Simulation summary

transition-state theory on r²SCAN+rVV10 gives the reaction Ru(EtCp)2 → Ru(EtCp)* + EtCp* (Ru(EtCp)2 = bis(ethylcyclopentadienyl)ruthenium) at a full inhibitor layer of octylphosphonic acid (bound by OctPO3H2 → PC8H18O3* + ½ H2; 5.4 per nm²) on bare Cu(111) (1.48 nm² cell, gas at 10 Pa) (remark: not checked against measurements; a surface atom is drawn up, over an unknown barrier; from a constrained structure, not a true saddle; the final products' energy is unknown; the inhibitors move aside, over an unknown barrier; with estimated vibrations) a common logarithm of the net per-site reaction rate in s⁻¹ at 150 °C, competition from other reactions ignored of -100.2, a common logarithm of the net per-site reaction rate in s⁻¹ at 250 °C, competition from other reactions ignored of -81.2 and a common logarithm of the net per-site reaction rate in s⁻¹ at 350 °C, competition from other reactions ignored of -68.2.
transition-state theory on optB88-vdW//r²SCAN+rVV10 gives the reaction ZrCp(NMe2)3 → Zr(C5H5)(NMe2)2* + NMe2* (ZrCp(NMe2)3 = (cyclopentadienyl)tris(dimethylamido)zirconium) at a full inhibitor layer of butanethiol (bound by BuSH → C4H9S* + ½ H2; 6.1 per nm²), less one molecule per cell, on clean W(110) (in-plane cell area 1.48 nm², pressure of the gas 10 Pa) (remark: not checked against measurements; a surface atom is drawn up, over an unknown barrier; from a constrained structure, not a true saddle; the final products' energy is unknown; the reference layer relaxed to a lower form; with estimated vibrations) a common logarithm of the net per-site reaction rate in s⁻¹ at 150 °C, competition from other reactions ignored of -73.9, a common logarithm of the net per-site reaction rate in s⁻¹ at 250 °C, competition from other reactions ignored of -61.1 and a common logarithm of the net per-site reaction rate in s⁻¹ at 350 °C, competition from other reactions ignored of -52.3.
transition-state theory on HSE06-D3(BJ)//r²SCAN+rVV10 gives the reaction O-H* + Hf(NO3)4 → O-Hf(NO3)3* + HNO3 at a full inhibitor layer of (dimethylamino)trimethylsilane (bound by SiMe3(NMe2) + H* → SiC3H9* + C2H7N; 2.5 per nm²), less one molecule per cell, on amorphous HfO2 with 6.7 OH per nm² (1.19 nm² cell, gas at 10 Pa) (remark: not checked against measurements; from a constrained structure, not a true saddle; one patch of a glass that a learned potential made; the true top may be higher; with estimated vibrations) a common logarithm of the net per-site reaction rate in s⁻¹ at 150 °C, competition from other reactions ignored of -3.1, a common logarithm of the net per-site reaction rate in s⁻¹ at 250 °C, competition from other reactions ignored of 0.1 and a common logarithm of the net per-site reaction rate in s⁻¹ at 350 °C, competition from other reactions ignored of 0.7.
transition-state theory on optB88-vdW//r²SCAN+rVV10 predicts that the reaction C10H23OSi* + H* → C10H24OSi at a full inhibitor layer of (dimethylamino)dimethyl(octyl)silane (bound by SiMe2(nOct)(NMe2) + H* → SiC10H23* + C2H7N; 2.8 per nm²) on amorphous SiO2 with 4.1×10¹⁴ OH/cm² (slab cell with a surface area of 1.45 nm²) (remark: r2SCAN+rVV10 missed its lab check on layers' densities and losses; a higher saddle may lie on the way; an unconfirmed saddle; one patch of a glass that a learned potential made; the loss may only thin the layer; the slab has a lower form; with estimated vibrations) has a common logarithm of the net per-site reaction rate in s⁻¹ at 150 °C, competition from other reactions ignored of -17.7, a common logarithm of the net per-site reaction rate in s⁻¹ at 250 °C, competition from other reactions ignored of -10.4, a common logarithm of the net per-site reaction rate in s⁻¹ at 350 °C, competition from other reactions ignored of -5.5 and a common logarithm of the net per-site reaction rate in s⁻¹ at 450 °C, competition from other reactions ignored of -2.0.
transition-state theory on rev-vdW-DF2//r²SCAN+rVV10 gives the reaction Ru(EtCp)2 → C14H17Ru* + H* (by C-H scission, on the surface's metal atoms; Ru(EtCp)2 = bis(ethylcyclopentadienyl)ruthenium) at a full inhibitor layer of diethyl sulfide (bound by Et2S → C2H5S* + C2H5*; 2.2 per nm²), less one molecule per cell, on TiN (100), bare (in-plane cell area 1.78 nm², pressure of the gas 10 Pa) (remark: not checked against measurements; assumes that the H is carried off; no saddle was found; other bonds change too; the inhibitors move aside, over an unknown barrier; the products lie above the transition state; with estimated vibrations) a common logarithm of the net per-site reaction rate in s⁻¹ at 150 °C, competition from other reactions ignored of -2.5, a common logarithm of the net per-site reaction rate in s⁻¹ at 250 °C, competition from other reactions ignored of -2.2 and a common logarithm of the net per-site reaction rate in s⁻¹ at 350 °C, competition from other reactions ignored of -2.0.
transition-state theory on optB88-vdW//r²SCAN+rVV10 predicts that the reaction [C6H5N]H* + Hf(NMe2)4 → [C6H5N]Hf(NMe2)3* + HNMe2 (Hf(NMe2)4 = tetrakis(dimethylamido)hafnium) at a full inhibitor layer of aniline (bound by aniline → C6H6N* + ½ H2; 4.0 per nm²) on Ru(0001) surface covered by a quarter monolayer of oxygen on hcp sites in a (2×2) pattern (in-plane cell area 1.76 nm², pressure of the gas 10 Pa) (remark: not checked against measurements; from a constrained structure, not a true saddle; the final products' energy is unknown; with estimated vibrations) has a common logarithm of the net per-site reaction rate in s⁻¹ at 150 °C, competition from other reactions ignored of -45.7, a common logarithm of the net per-site reaction rate in s⁻¹ at 250 °C, competition from other reactions ignored of -38.1 and a common logarithm of the net per-site reaction rate in s⁻¹ at 350 °C, competition from other reactions ignored of -32.8.
transition-state theory on r²SCAN+rVV10 predicts that the reaction Ge-H* + SiCl4 → Ge-SiCl3* + HCl on Si0.5Ge0.5(100)-(2×1), with one H on each dimer atom (1.22 nm² cell, gas at 10 Pa) (remark: this method missed its lab check on sticking probabilities; one random arrangement of the alloy; other bonds change too; with estimated vibrations) has a common logarithm of the net per-site reaction rate in s⁻¹ at 150 °C, competition from other reactions ignored of -18.4, a common logarithm of the net per-site reaction rate in s⁻¹ at 250 °C, competition from other reactions ignored of -14.8, a common logarithm of the net per-site reaction rate in s⁻¹ at 350 °C, competition from other reactions ignored of -12.3 and a common logarithm of the net per-site reaction rate in s⁻¹ at 450 °C, competition from other reactions ignored of -10.5.
transition-state theory on optB88-vdW//r²SCAN+rVV10 predicts that the reaction O-[C5H10F3Si]* + MoCl5 → O-MoCl4* + [C5H10F3Si]Cl at a full inhibitor layer of (dimethylamino)dimethyl(3,3,3-trifluoropropyl)silane (bound by SiMe2(C2H4CF3)(NMe2) + H* → SiC5H10F3* + C2H7N; 1.8 per nm²) on amorphous Al2O3 with 7.2×10¹⁴ OH/cm² (in-plane cell area 1.11 nm², pressure of the gas 10 Pa) (remark: not checked against measurements; a higher saddle may lie on the way; an unconfirmed saddle; one patch of a glass that a learned potential made; other bonds change too; the slab has a lower form; with estimated vibrations) has a common logarithm of the net per-site reaction rate in s⁻¹ at 250 °C, competition from other reactions ignored of -4.8, a common logarithm of the net per-site reaction rate in s⁻¹ at 400 °C, competition from other reactions ignored of -4.3 and a common logarithm of the net per-site reaction rate in s⁻¹ at 550 °C, competition from other reactions ignored of -4.0.
transition-state theory on HSE06-D3(BJ)//r²SCAN+rVV10 gives the reaction [C4H10O3P]* + Ru(tmm)(CO)3 → [C4H10O3P]Ru(tmm)(CO)2* + CO (Ru(tmm)(CO)3 = tricarbonyl(trimethylenemethane)ruthenium) at a full inhibitor layer of butylphosphonic acid (bound by BuPO3H2 → PC4H10O3* + H*; 2.8 per nm²) on OH-covered wurtzite CoO(0001) (5.7 bridging OH/nm²) as a model for the native oxide on Co (in-plane cell area 1.40 nm², pressure of the gas 10 Pa) (remark: not checked against measurements; an unconfirmed saddle; with estimated vibrations) a common logarithm of the net per-site reaction rate in s⁻¹ at 150 °C, competition from other reactions ignored of -16.5, a common logarithm of the net per-site reaction rate in s⁻¹ at 250 °C, competition from other reactions ignored of -13.5 and a common logarithm of the net per-site reaction rate in s⁻¹ at 350 °C, competition from other reactions ignored of -11.4.
transition-state theory on optB88-vdW//r²SCAN+rVV10 predicts that the reaction Mo(cht)(CO)3 → C10H7MoO3* + H* (by C-H scission; Mo(cht)(CO)3 = tricarbonyl(cycloheptatriene)molybdenum) on amorphous WO3 surface bearing 4.1 OH groups per square nanometer, a model of the native oxide on W metal (in-plane cell area 1.46 nm², pressure of the gas 10 Pa) (remark: r2SCAN+rVV10 missed its lab check on sticking probabilities; a higher saddle may lie on the way; an unconfirmed saddle; an upper limit; one patch of a glass that a learned potential made; other bonds change too; the product can fall back, so it assumes a further step that takes 1 s; with estimated vibrations) has a common logarithm of the net per-site reaction rate in s⁻¹ at 150 °C, competition from other reactions ignored of -19.1, a common logarithm of the net per-site reaction rate in s⁻¹ at 250 °C, competition from other reactions ignored of -18.5, a common logarithm of the net per-site reaction rate in s⁻¹ at 350 °C, competition from other reactions ignored of -18.0 and a common logarithm of the net per-site reaction rate in s⁻¹ at 450 °C, competition from other reactions ignored of -17.6.
transition-state theory on rev-vdW-DF2//r²SCAN+rVV10 predicts that the reaction Hf(NMe2)4 → C8H23HfN4* + H* (by C-H scission; Hf(NMe2)4 = tetrakis(dimethylamido)hafnium) at a full inhibitor layer of butanal (bound by butanal → C4H7O* + ½ H2; 6.1 per nm²), less one molecule per cell, on clean Co(0001) (in-plane cell area 1.47 nm², pressure of the gas 10 Pa) (remark: not checked against measurements; a product has no bond to the surface, and might desorb; an unconfirmed saddle; assumes that the H is carried off; the inhibitors move aside, over an unknown barrier; the reference layer relaxed to a lower form; with estimated vibrations) has a common logarithm of the net per-site reaction rate in s⁻¹ at 150 °C, competition from other reactions ignored of -21.7, a common logarithm of the net per-site reaction rate in s⁻¹ at 250 °C, competition from other reactions ignored of -18.6 and a common logarithm of the net per-site reaction rate in s⁻¹ at 350 °C, competition from other reactions ignored of -16.4.
transition-state theory on rev-vdW-DF2//r²SCAN+rVV10 gives the reaction Ru(tmm)(CO)3 → Ru(tmm)(CO)2* + CO (Ru(tmm)(CO)3 = tricarbonyl(trimethylenemethane)ruthenium) at a full inhibitor layer of (dimethylamino)trimethylsilane (bound by SiMe3(NMe2) + H* → SiC3H9* + C2H7N; 3.4 per nm²), less one molecule per cell, on Si(100)-(2×1), with one OH and one H on each dimer, and every OH on the same side of the row (1.18 nm² cell, gas at 10 Pa) (remark: not checked against measurements; from a constrained structure, not a true saddle; with estimated vibrations) a common logarithm of the net per-site reaction rate in s⁻¹ at 150 °C, competition from other reactions ignored of -17.4, a common logarithm of the net per-site reaction rate in s⁻¹ at 250 °C, competition from other reactions ignored of -14.2 and a common logarithm of the net per-site reaction rate in s⁻¹ at 350 °C, competition from other reactions ignored of -11.9.
transition-state theory on r²SCAN+rVV10 predicts that the reaction RuCp2 → Ru(C5H5)* + C5H5* (RuCp2 = bis(cyclopentadienyl)ruthenium) on O-precovered Mo(110) (θ = 0.5 ML, threefold hollows, 2×1 structure) (in-plane cell area 1.12 nm², pressure of the gas 10 Pa) (remark: this method missed its lab check on sticking probabilities; a higher saddle may lie on the way; the product can fall back, so it assumes a further step that takes 1 s; with estimated vibrations) has a common logarithm of the net per-site reaction rate in s⁻¹ at 150 °C, competition from other reactions ignored of -3.8, a common logarithm of the net per-site reaction rate in s⁻¹ at 250 °C, competition from other reactions ignored of -3.1, a common logarithm of the net per-site reaction rate in s⁻¹ at 350 °C, competition from other reactions ignored of -3.5 and a common logarithm of the net per-site reaction rate in s⁻¹ at 450 °C, competition from other reactions ignored of -4.8.
transition-state theory on rev-vdW-DF2//r²SCAN+rVV10 predicts that the reaction Mo(PhEt)2 → C16H19Mo* + H* (by C-H scission; Mo(PhEt)2 = bis(ethylbenzene)molybdenum) on amorphous MoO3 with 4.1 OH per nm² (a model of molybdenum's native oxide) (1.46 nm² cell, gas at 10 Pa) (remark: this method missed its lab check on sticking probabilities; a higher saddle may lie on the way; a lower path may exist; one patch of a glass that a learned potential made; the product can fall back, so it assumes a further step that takes 1 s; with estimated vibrations) has a common logarithm of the net per-site reaction rate in s⁻¹ at 150 °C, competition from other reactions ignored of -21.4, a common logarithm of the net per-site reaction rate in s⁻¹ at 250 °C, competition from other reactions ignored of -17.4, a common logarithm of the net per-site reaction rate in s⁻¹ at 350 °C, competition from other reactions ignored of -14.7 and a common logarithm of the net per-site reaction rate in s⁻¹ at 450 °C, competition from other reactions ignored of -13.2.
transition-state theory on ωB97M-V//r²SCAN+rVV10 gives the reaction N-H* + Ru(tmm)(CO)3 → N-Ru(CO)3(tmm·H)* (Ru(tmm)(CO)3 = tricarbonyl(trimethylenemethane)ruthenium) on β-Si3N4(0001) slab with coverages of 6.0 nm⁻² for Si-H and 6.0 nm⁻² for NH (in-plane cell area 1.50 nm², pressure of the gas 10 Pa) (remark: r2SCAN+rVV10 missed its lab check on sticking probabilities; with estimated vibrations) a common logarithm of the net per-site reaction rate in s⁻¹ at 150 °C, competition from other reactions ignored of -30.4, a common logarithm of the net per-site reaction rate in s⁻¹ at 250 °C, competition from other reactions ignored of -24.9, a common logarithm of the net per-site reaction rate in s⁻¹ at 350 °C, competition from other reactions ignored of -21.2 and a common logarithm of the net per-site reaction rate in s⁻¹ at 450 °C, competition from other reactions ignored of -18.4.
transition-state theory on optB88-vdW//r²SCAN+rVV10 predicts that the reaction Hf(NMe2)4 → Hf(NMe2)3* + NMe2* (Hf(NMe2)4 = tetrakis(dimethylamido)hafnium) at a full inhibitor layer of pyridine (bound by pyridine → C5H4N* + ½ H2; 4.2 per nm²) on clean Pt(111) (in-plane cell area 1.67 nm², pressure of the gas 10 Pa) (remark: not checked against measurements; from a constrained structure, not a true saddle; the final products' energy is unknown; with estimated vibrations) has a common logarithm of the net per-site reaction rate in s⁻¹ at 150 °C, competition from other reactions ignored of -39.0, a common logarithm of the net per-site reaction rate in s⁻¹ at 250 °C, competition from other reactions ignored of -33.0 and a common logarithm of the net per-site reaction rate in s⁻¹ at 350 °C, competition from other reactions ignored of -28.9.
transition-state theory on optB88-vdW//r²SCAN+rVV10 gives the reaction Si-H* + Ru(PhEt)(Et-chd) → Si-Ru(Et-chd)(PhEt·H)* (Ru(PhEt)(Et-chd) = (1-ethyl-1,4-cyclohexadiene)(ethylbenzene)ruthenium) on 4H-SiC(0001):H (one Si–H bond per topmost Si) (in-plane cell area 0.98 nm², pressure of the gas 10 Pa) (remark: r2SCAN+rVV10 missed its lab check on sticking probabilities; a higher saddle may lie on the way; a lower path may exist; crowded by its periodic images; on the hexagonally stacked one of this polytype's two terraces; the product can fall back, so it assumes a further step that takes 1 s; with estimated vibrations) a common logarithm of the net per-site reaction rate in s⁻¹ at 150 °C, competition from other reactions ignored of -31.1, a common logarithm of the net per-site reaction rate in s⁻¹ at 250 °C, competition from other reactions ignored of -27.7, a common logarithm of the net per-site reaction rate in s⁻¹ at 350 °C, competition from other reactions ignored of -25.4 and a common logarithm of the net per-site reaction rate in s⁻¹ at 450 °C, competition from other reactions ignored of -23.7.
transition-state theory on HSE06-D3(BJ)//r²SCAN+rVV10 predicts that the reaction [C2H3O2]* + MoCl5 → Cl* + [C2H3O2]MoCl4* at a full inhibitor layer of acetic acid (bound by AcOH + OH* → C2H3O2* + H2O; 3.9 per nm²) on amorphous Ta2O5 with 4.7×10¹⁴ OH/cm² (in-plane cell area 1.27 nm², pressure of the gas 10 Pa) (remark: not checked against measurements; from a constrained structure, not a true saddle; in the adsorbed product the ligand only bridges to the surface; one patch of a glass that a learned potential made; other bonds change too; the product can fall back, so it assumes a further step that takes 1 s; the slab has a lower form; with estimated vibrations) has a common logarithm of the net per-site reaction rate in s⁻¹ at 400 °C, competition from other reactions ignored of -1.9.
transition-state theory on ωB97M-V//r²SCAN+rVV10 gives the reaction Ru(CO)3(chd·H)* + H2 → RuH(CO)3* + chd·H2 on amorphous TiO2 with 4.1 OH per nm², carrying the product of O-H* + Ru(chd)(CO)3 → O-Ru(CO)3(chd·H)* (in-plane cell area 1.46 nm², pressure of the gas 10 Pa) (remark: not checked against measurements; one patch of a glass that a learned potential made) a common logarithm of the net per-site reaction rate in s⁻¹ at 150 °C, competition from other reactions ignored of -7.8, a common logarithm of the net per-site reaction rate in s⁻¹ at 250 °C, competition from other reactions ignored of -5.7, a common logarithm of the net per-site reaction rate in s⁻¹ at 350 °C, competition from other reactions ignored of -4.2 and a common logarithm of the net per-site reaction rate in s⁻¹ at 450 °C, competition from other reactions ignored of -3.2.
transition-state theory on r²SCAN+rVV10 predicts that the reaction O-H* + Hf(NMe2)4 → O-Hf(NMe2)3* + HNMe2 (Hf(NMe2)4 = tetrakis(dimethylamido)hafnium) at a full inhibitor layer of aniline (bound by aniline + OH* → C6H6N* + H2O; 3.3 per nm²), less one molecule per cell, on hydroxyl-covered hexagonal La2O3(0001) (OH coverage 10.0 nm⁻²) (in-plane cell area 1.20 nm², pressure of the gas 10 Pa) (remark: not checked against measurements; the slab has a lower form; the surface has many forms, and lower ones may exist; with estimated vibrations) has a common logarithm of the net per-site reaction rate in s⁻¹ at 150 °C, competition from other reactions ignored of -8.0, a common logarithm of the net per-site reaction rate in s⁻¹ at 250 °C, competition from other reactions ignored of -7.6 and a common logarithm of the net per-site reaction rate in s⁻¹ at 350 °C, competition from other reactions ignored of -7.4.